- PbCd2MnCl8 (space group P2/m, monoclinic): r²SCAN+U+rVV10 mean energy of the filled manganese 3d states measured from the valence band edge -2.82 eV, Cl 3p orbital occupancy per atom 5.6, mean energy of the filled chlorine 3p states measured from the valence band edge -2.16 eV
- GaTeSe2 (space group P1, triclinic): r²SCAN+rVV10 mean energy of the filled tellurium 5p states measured from the valence band edge -3.33 eV, Se 4p orbital occupancy per atom 4.4, mean energy of the filled selenium 4p states measured from the valence band edge -3.09 eV